DFT results

crystal	symmetry	case	functional	result
Y3O	R-3c	oxygen-site chlorine, 1-in-8 replacement	WC	density of states N(E) averaged over approximately EF ± 0.4 eV 1.102 states/eV per atom
Hf4ZrS8Te2	P3m1	sulfur-site selenium (site 2 of 8), 1-in-24 replacement	r2SCAN+D3(BJ)	a 3.696 Å; lattice parameter c 30.54 Å; doped-site bond distance d_avg, averaged over the 3 nearest neighbours 2.677 Å; volumetric strain based on volume per atom 0.466 %